Simulation summary

According to DFT (r2SCAN), MgCdSi2As4 (P2221) has an optical dielectric constant of 9.93. According to DFT (r2SCAN), Cs2PtP2 (Cmcm) has an optical dielectric constant of 6.84. At the DFT (r2SCAN) level, BaAg4Te3 (P4/mmm) shows an optical dielectric constant of 10.99. According to DFT (r2SCAN), Li2CN2 (I4/mmm) has an optical dielectric constant of 2.63, a frequency of the lowest Γ-point optical mode of 290 1/cm and a wavenumber of the highest vibrational mode at the Brillouin zone center with TO–LO splitting of 2215 1/cm. At the DFT (r2SCAN) level, alpha-BaCr2O7 shows an optical dielectric constant of 3.32, a frequency of the lowest Γ-point optical mode of 21 1/cm and a wavenumber of the highest vibrational mode at the Brillouin zone center with TO–LO splitting of 1061 1/cm. At the DFT (r2SCAN) level, Hg2(CN)Cl (P4mm) shows an optical dielectric constant of 3.92. At the hybrid DFT (HSE06) level, CuAuS (Cmcm) shows an optical dielectric constant of 7.89, a frequency of the lowest Γ-point optical mode of 42 1/cm and a wavenumber of the highest vibrational mode at the Brillouin zone center with TO–LO splitting of 370 1/cm. At the DFT (r2SCAN) level, LaSBr (P21/c) shows an optical dielectric constant of 4.88. At the DFT (r2SCAN) level, KSbTe2 (P63/mmc) shows an optical dielectric constant of 11.79. According to DFT (r2SCAN), TlI3 (C2/m) has an optical dielectric constant of 9.15. According to DFT (r2SCAN), BeB2S4 (Pc) has an optical dielectric constant of 5.98, a frequency of the lowest Γ-point optical mode of 167 1/cm, a wavenumber of the highest vibrational mode at the Brillouin zone center with TO–LO splitting of 764 1/cm and a mean polar phonon frequency of 577 1/cm. According to DFT (r2SCAN), KNbWO6 (P1) has an optical dielectric constant of 4.29, a min. optical phonon freq. of 39 1/cm, a wavenumber of the highest vibrational mode at the Brillouin zone center with TO–LO splitting of 975 1/cm, a largest principal refractive index of 2.11 and a largest principal component of the Born dynamical charge on niobium of 11.26 e. At the DFT (r2SCAN) level, BaSrTh2N4 (R-3m) shows an optical dielectric constant of 7.67. At the DFT (r2SCAN) level, K2BaNb2O7 (I4/mmm) shows an optical dielectric constant of 4.28, a frequency of the lowest Γ-point optical mode of -72 1/cm and a wavenumber of the highest vibrational mode at the Brillouin zone center with TO–LO splitting of 830 1/cm. At the DFT (r2SCAN) level, KNaSe2S (P21) shows an optical dielectric constant of 5.75. At the DFT (r2SCAN) level, DySCl (Pmmn) shows an optical dielectric constant of 4.19.